Calculated properties

compound & symmetry & case & method & remark & result \\
\hline
LiTaO2 & P63/mmc & - & r2SCAN meta-GGA & - & hole mass (harmonic mean over directions) 0.666 m_e \\
Be3ZnTeS3 & R3m & - & DFT (PBEsol) & - & hole mass (harmonic mean over directions) 0.405 m_e; shear modulus (Hill average) 47.52 GPa; Young's modulus (Hill average) 118.9 GPa; highest zone-centre vibration of the computed cell 606.2 cm⁻¹; energy of mixing from Be3ZnTe4 and Be3ZnS4 in the P-43m structure 73.59 meV/atom; Poisson's ratio (Hill average) 0.252 \\
TiMnO4 & P2/c & - & LDA+U+SOC & not the ground state & hole mass (harmonic mean over directions) 2.915 m_e; largest spin moment on one atom 2.992 μB; largest orbital moment on one atom, in size 0.021 μB \\
Hf2ZrSnS8 & C2/m & sheet, 1 layer & BEEF-vdW & - & hole mass (harmonic mean over directions) 0.380 m_e \\
Ge2ZrF8 & C2/m & - & HSE06 hybrid DFT & doubtful & hole mass (harmonic mean over directions) 1.609 m_e \\
BaSe2S & P-421m & - & r2SCAN meta-GGA & doubtful: two programs disagree under PBEsol & hole mass (harmonic mean over directions) 0.968 m_e \\
Fr2ScAgCl6 & Fm-3m & - & HLE16 & doubtful & hole mass (harmonic mean over directions) 1.244 m_e \\
CaCu3Si2Ge2O12 & C2/m & - & GAM & doubtful & hole mass (harmonic mean over directions) 4.042 m_e \\
K2Li4LuScSb4 & C2/m & - & MS1 & - & hole mass (harmonic mean over directions) 0.389 m_e \\
SnTeS4 & Pmn21 & sheet, 3 layers & rVV10 & - & hole mass (harmonic mean over directions) 0.648 m_e \\
Cs2MgMnF6 & P4/mmm & - & r2SCAN meta-GGA & doubtful & hole mass (harmonic mean over directions) 2.096 m_e \\
Sb6S4Se2Te3 & Cm & sheet, 1 layer & r²SCAN+D3(BJ) & - & hole mass (harmonic mean over directions) 0.358 m_e \\
CdIn4P4Se & R3m & - & mBEEF & - & hole mass (harmonic mean over directions) 0.211 m_e \\
In4Ga2SbP5 & C2 & - & r2SCAN meta-GGA & - & hole mass (harmonic mean over directions) 0.154 m_e; energy of mixing from In2GaP3 and In2GaSb3 in the P-4m2 structure 31.82 meV/atom \\
CdHgTe2 & P21/c & sheet, 2 layers & GAM & - & hole mass (harmonic mean over directions) 0.272 m_e \\
BaSn2Te3 & P-3m1 & - & OFR2 & - & hole mass (harmonic mean over directions) 0.184 m_e \\
P4Se3S3 & P21 & - & rev-vdW-DF2 & doubtful: it relaxed to a cell whose proportions differ from the given one's by over 8% & hole mass (harmonic mean over directions) 1.159 m_e; energy of mixing from P2S3 and P2Se3 in the P21/c structure 3.481 meV/atom \\
Al3In2P2Sb3 & Imm2 & - & DFT-LDA & - & hole mass (harmonic mean over directions) 0.140 m_e \\
In2Al6AsPSb6 & Cm & - & r2SCAN meta-GGA & - & hole mass (harmonic mean over directions) 0.166 m_e; energy of mixing from InAl3AsSb3 and InAl3PSb3 in the Pm structure 0.131 meV/atom \\
Sc2TaNbO8 & Cm & - & DFT (PBEsol) & doubtful & hole mass (harmonic mean over directions) 6.994 m_e \\
AgCuAl2Te4 & I-42m & - & PBEsol+D3(BJ) & - & hole mass (harmonic mean over directions) 0.206 m_e \\
YInSnBr6 & P312 & - & r2SCAN meta-GGA & - & hole mass (harmonic mean over directions) 1.311 m_e; shear modulus (Hill average) 4.09 GPa; Young's modulus (Hill average) 11.23 GPa; elastic constant C11 26.80 GPa; elastic constant C12 19.46 GPa \\
Cd5Se4Te & I-4 & - & DFT-LDA & - & hole mass (harmonic mean over directions) 0.087 m_e \\
Y2Sc2AlN5 & C2/m & - & r²SCAN+rVV10 & - & hole mass (harmonic mean over directions) 0.416 m_e \\
TiSi2C3 & Imm2 & - & BLYP & doubtful & hole mass (harmonic mean over directions) 1.320 m_e \\
K3RbAl4As4O2 & P1 & - & mBEEF & doubtful & hole mass (harmonic mean over directions) 0.501 m_e \\
SnGeS2Se2 & Cm & sheet, 2 layers & TM & - & hole mass (harmonic mean over directions) 0.497 m_e \\
PbCuF4 & C2/m & - & HSE06 hybrid DFT & - & hole mass (harmonic mean over directions) 1.912 m_e; largest spin moment on one atom 0.799 μB \\
ZrSn2PtSe8 & C2 & - & BEEF-vdW & - & hole mass (harmonic mean over directions) 0.423 m_e \\
CdGaNO & Pca21 & - & DFT (PBEsol) & - & hole mass (harmonic mean over directions) 0.798 m_e; shear modulus (Hill average) 50.60 GPa; Young's modulus (Hill average) 135.9 GPa; Poisson's ratio (Hill average) 0.343; longitudinal speed of sound in a polycrystal 5.659 km/s \\
Sr6As3P & Cm & - & DFT (PBEsol) & - & hole mass (harmonic mean over directions) 0.283 m_e; energy of mixing from Sr3P2 and Sr3As2 in the P-3m1 structure 2.027 meV/atom \\
SrBiO3 & R3 & - & r2SCAN meta-GGA & doubtful & hole mass (harmonic mean over directions) 7.008 m_e \\